{"formula": "hafnium oxide", "sg": "Pca21", "case": "hydrogen–vacancy defect pair (H(i)–V(O)), C1-symmetric defect at the 4-fold O site, q = -1", "xc": "r²SCAN", "mean H–Hf distance (defect H to 2 Hf neighbours) [Å]": 1.943, "net μ_spin [μB]": 0}